First-principles data

reaction Rh(C2H4)2(Cp)* → Rh(C2H4)2* + (Cp)* on Rh(211) precovered with 11.2 H per nm², surface cell area 1.78 nm²
functional: harmonic transition-state theory on rev-vdW-DF2
remark: this method missed its lab check on clean surfaces' barriers; an adsorbate's ring lies on the surface, and has nearly left its metal; an adsorbed state may be short-lived; no saddle, as the path falls straight to the products; may be too fast, as any rise to the separated fragments isn't counted
log₁₀ of the forward rate constant k_f (s⁻¹) at 200 °C: 11.8
log₁₀ of the forward rate constant k_f (s⁻¹) at 300 °C: 12.1
log₁₀ of the forward rate constant k_f (s⁻¹) at 400 °C: 12.3

surface reaction CH3CH2OH* → CH3CH2O* + H* over Ru(0001) at a Me-amd coverage of 3.1 per nm², 1.59 nm² cell, Me-amd: N,N'-dimethylacetamidinate
functional: harmonic transition-state theory on RPBE//rev-vdW-DF2
remark: the reactant is unbound in this method, so this means little
log₁₀ of the forward rate constant k_f (s⁻¹) at 200 °C: 1.6
log₁₀ of the forward rate constant k_f (s⁻¹) at 300 °C: 3.4
log₁₀ of the forward rate constant k_f (s⁻¹) at 400 °C: 4.7